DFT results

Task: estimate the PBEsol on r2SCAN geometries result for gallium on a hafnium site at an I2-type (0001) stacking fault in hafnium (Hf) in P63/mmc (remark: not checked against measurements).
Answer: E_seg at the site nearest the fault plane, negative for binding -0.294 eV

Task: estimate the PBEsol on r2SCAN geometries result for Cl_S at the ISF on the (111) plane in zinc sulfide (ZnS) in F-43m (charge +1) (remark: not checked against measurements).
Answer: dopant segregation energy at the site closest to the fault plane, taken from the side of the polar fault with the lower dopant energy, negative values meaning segregation is favored -0.001 eV and dopant segregation energy at the most favorable site near the fault, taken from the side of the polar fault with the lower dopant energy, negative values meaning segregation is favored -0.010 eV

Q: What does RPBE on rescaled rev-vdW-DF2 geometries give for Sc_Al in NiAl(100) (Al-terminated, top-plane site) (remark: the same calculation in rev-vdW-DF2 missed its lab check on pure metals)?
A: The segregation energy E_seg with respect to the same type of site at a depth of 5.7 Å (negative if this site is favoured) is -1.35 eV.

Q: What does RPBE on rescaled rev-vdW-DF2 geometries give for a single Sn_Si defect 0.4 Å beneath the Si-terminated ZrSi2(021) surface (axes c < a < b) (remark: the same calculation in rev-vdW-DF2 missed its lab check on pure metals; reference state: not fully relaxed)?
A: The segregation energy E_seg with respect to the same type of site at a depth of 5.3 Å (negative if this site is favoured) is -1.08 eV.

Q: What does r2SCAN+rVV10 on rescaled rev-vdW-DF2 geometries give for a single H_Si defect 2.7 Å beneath the Si-terminated IrSi(011) surface (axes b < a < c) (remark: the same calculation in rev-vdW-DF2 missed its lab check on pure metals; reference state: a whole plane shifted sideways, so it may depend on the slab's size)?
A: The segregation energy E_seg with respect to the same type of site at a depth of 4.5 Å (negative if this site is favoured) is 0.11 eV.

Task: estimate the RPBE on rescaled rev-vdW-DF2 geometries result for a single Zr-for-Ni substitution (site depth 0.7 Å) in Ni-terminated δ-Ni2Si(100) (axes b < a < c) (remark: the same calculation in rev-vdW-DF2 missed its lab check on pure metals; reference state: a whole plane shifted sideways, so it may depend on the slab's size).
Answer: segregation energy E_seg with respect to the same type of site at a depth of 3.8 Å (negative if this site is favoured) -0.57 eV

Q: What does r2SCAN+rVV10 on rescaled rev-vdW-DF2 geometries give for TiN(100) with Nb in place of one Ti atom 2.2 Å below the surface (remark: the same calculation in rev-vdW-DF2 missed its lab check on pure metals; run without spin, though it may be magnetic; reference state: run without spin, though it may be magnetic)?
A: The segregation energy E_seg with respect to the same type of site at a depth of 4.2 Å (negative if this site is favoured) is -0.03 eV.

Q: What does HSE06 on r2SCAN geometries (VASP) give for phosphorus on a selenium site at an I2-type (0001) stacking fault in cadmium selenide (CdSe) in P63mc (charge -1) (remark: not checked against measurements; uncertain by about 0.01 eV from the potential step across the fault)?
A: The dopant segregation energy at the site closest to the fault plane, taken from the side of the polar fault with the lower dopant energy, negative values meaning segregation is favored is 0.016 eV and the dopant segregation energy at the most favorable site near the fault, taken from the side of the polar fault with the lower dopant energy, negative values meaning segregation is favored is -0.002 eV.

Q: What does RPBE on r2SCAN geometries give for Mn on Os's site at the I2 stacking fault on (0001) in Os in P63/mmc (remark: not checked against measurements; this method finds another magnetic state)?
A: The E_seg at the site nearest the fault plane, negative for binding is -0.103 eV.

Task: estimate the HSE06 on r2SCAN geometries result for V replacing C at the coherent twin interface with (111) twin plane in carbon (C) in Fd-3m (charge +1) (remark: not checked against measurements; the charge may not stay on the guest; a lower structure may be missing).
Answer: E_seg at the site nearest the fault plane, negative for binding 0.172 eV and segregation energy at the lowest-energy site near the fault (negative = bound) -0.426 eV

Q: What does PBEsol on rescaled r2SCAN geometries (VASP) give for interstitial B at the coherent twin boundary on (111) in Ag in Fm-3m (remark: not checked against measurements)?
A: The segregation energy at the lowest-energy site in the fault (negative = bound) is -0.072 eV.

Q: What does PBEsol on rescaled r2SCAN geometries (VASP) give for Te on Ge's site at the extrinsic stacking fault on (111) in Ge in Fd-3m (charge 0) (remark: not checked against measurements; the reference site may not be converged; a lower structure may be missing)?
A: The E_seg at the site nearest the fault plane, negative for binding is -0.155 eV and the fault segregation energy on the r2SCAN ground-state site near the fault, not the most stable site in this method, negative means binding is -0.151 eV.